First-principles data

ZnO, H interstitial paired with a missing Zn atom, most stable geometry for each charge state; HSE06 (remark: not checked against measurements); (1+/0) CTL above the VBM 0.27 eV; pressure coefficient of ε(+1/0) − EV -24 meV/GPa; pressure coefficient of the energy separation from the (+1/0) level up to the CBM 40 meV/GPa
amorphous hydrogenated silicon carbonitride (a-SiCN:H) containing 21 at.% hydrogen (Si46N32C26H28 model), one Ar atom, lowest-energy solute site in one amorphous cell, centred 2.22 Å from the nearest atom of the solute-free host, minimum solute–host separation r(Ar–H) = 2.26 Å; rev-vdW-DF2 on r2SCAN+rVV10 geometries (remark: not checked against measurements; the glass is a bond-switching model); incorporation energy E_inc (free-gas reference, negative means bound) 0.19 eV
gas-phase electron-impact dissociative ionization CoI + e⁻ → I⁺ + Co + 2e⁻; ωB97M-V//ωB97X-D3(BJ) (remark: not checked against measurements; includes a large, rough spin-orbit shift); 0 K thermochemical threshold energy 13.25 eV
N(CH3)2 adsorbed on the Si-terminated C54-TiSi2(111) surface precovered with 8.8 Si atoms/nm², in-plane cell area 1.82 nm²; optB88-vdW//rev-vdW-DF2 (remark: the same calculation in rev-vdW-DF2 missed its lab check on clean surfaces; the surface itself rearranges; the search may have missed a lower arrangement of the layer; the clean surface's cell may differ in width); change in adsorption energy relative to the clean surface (positive = weaker binding) 0.08 eV